otherwise hydrogen-covered silicon (001)-(2×1) surface, reaction BH3(g) → BH2* + H* (dissociative adsorption) at neighbouring atoms of two dimers in one row (bare Si and bare Si), 2.36 nm² cell by r2SCAN+rVV10 → new B-Si bond length in the product 1.92 Å, new H-Si bond length in the product 1.49 Å
clean Si(001)-(2×1) with one subsurface Ge atom just below the reaction site, reaction BH3(g) → BH2* + H* (dissociative adsorption) at the two atoms of one dimer (bare Si and bare Si), 2.36 nm² cell by r2SCAN+rVV10 → new B-Si bond length in the product 1.94 Å, new H-Si bond length in the product 1.50 Å